DFT results

Q: What does SevenNet-0 (machine-learned potential) give for the tetragonal CrW (001) surface (space group P4/nmm) (18.0 Å film)?
A: The surface energy is 3.65 J/m2.

Task: estimate the GGA-PBEsol result for the tetragonal FePd3 (100) surface (space group I4/mmm) (5.8 Å film).
Answer: surface energy 2.05 J/m2

Task: estimate the DFT-LDA result for the orthorhombic IrRu (001) surface (space group Pmma) (18.8 Å film) (remark: doubtful: it includes the strain energy of another functional's geometry).
Answer: surface energy 3.32 J/m2

Task: estimate the r2SCAN+SOC result for the monoclinic BaGa2Mg3 (110) surface (space group C2/m) (8.8 Å film) (remark: doubtful: it includes the strain energy of another functional's geometry).
Answer: surface energy 0.87 J/m2